With GGA-PBEsol, we obtain for TaBiBa2O6 (R-3, rhombohedral) a volume of 15.5 Å³ per atom.

With GGA-PBEsol, we obtain for IrPtGe2 (Pmn21) (at 12 GPa) a density of states within about 0.2 eV of the Fermi level of 0.141 states/eV per atom.